Computed values

Li<sub>2</sub>VI<sub>3</sub>F [Immm] / PBEsol+SOC / magnetic moment: 0.43 μB/atom
GaAlB<sub>2</sub>N<sub>4</sub> [R3m], biaxially strained by +1% in the (0001) plane / BLYP / volume: 8.9 Å³/atom
Na<sub>2</sub>HOCl [P2<sub>1</sub>/m] / DFT-r2SCAN / static dielectric constant: 6.2
TaV<sub>3</sub>Ge<sub>2</sub>C<sub>2</sub> [P3m1] / DFT-r2SCAN / density of states within about 0.2 eV of the Fermi level: 0.511 states/eV per atom
Mo<sub>4</sub>Cu<sub>3</sub>Pt [Fmm2] / LAK (remark: doubtful: it includes the strain energy of another functional's geometry) / formation energy: 0.13 eV/atom
wolframite-type ScTaO<sub>4</sub>, [100] axis strained uniaxially by -2% / PET-OMat-S+D3(BJ) (machine-learned potential) / volume: 11.7 Å³/atom
BeHgGe<sub>2</sub>As<sub>4</sub> [I-42m] / PET-MAD-S 1.6 (machine-learned potential) / lowest optical phonon at the zone centre (negative if imaginary): 56.28 cm⁻¹
Y2ScAg3 [P4/mmm] / DFT-PBEsol / resistivity at 300 K: 21.8 μΩ cm
Sc<sub>4</sub>Zn<sub>3</sub>Al [R-3m] / revTPSS / density of states within about 0.2 eV of the Fermi level: 0.778 states/eV per atom
V<sub>2</sub>Co [I4/mcm] / DFT-PBEsol / resistivity times mean free path, ρλ (in the basal plane): 11.30 10⁻¹⁶ Ω m² / resistivity times mean free path, ρλ (along c): 9.164 10⁻¹⁶ Ω m² / Poisson's ratio (Hill average): 0.356 / longitudinal speed of sound in a polycrystal: 6.627 km/s / transverse speed of sound in a polycrystal: 3.130 km/s / elastic Debye temperature: 455.4 K
Cs<sub>5</sub>AuO<sub>2</sub>Te [P4/mmm] / DFT-PBEsol (remark: without LO-TO splitting) / highest zone-center phonon: 575 cm-1
CuHg<sub>2</sub>AlSe<sub>3</sub>S [Cm] / DFT-r2SCAN / formation energy: -0.52 eV/atom
Cs<sub>3</sub>PO<sub>2</sub>S<sub>2</sub> [Imm2] / DFT-r2SCAN / formation energy: -1.76 eV/atom
La<sub>4</sub>AlGa<sub>3</sub> [Cm], (001)-plane biaxial strain: +2%, cell clamped out of plane / vdW-DF3-opt1 / density of states within about 0.2 eV of the Fermi level: 1.107 states/eV per atom
HfIrCu [Cmcm] / DFT-r2SCAN / density of states within about 0.2 eV of the Fermi level: 0.561 states/eV per atom
NiRhAl<sub>2</sub> [R3m] / DFT-PBEsol / computed band gap: 0.00 eV